[r2SCAN] Sc4CoPd3 intermetallic [P4/mmm]: cell volume per atom = 17 Å^3/atom
[r2SCAN] Pu2ZnSi3 (plutonium zinc silicide) [Fmmm]: cell volume per atom = 20 Å^3/atom
[r2SCAN] Ca8PdPt5 [I-4]: cell volume per atom = 24 Å^3/atom
[r2SCAN] LaCoGe2 [Cmcm]: cell volume per atom = 19 Å^3/atom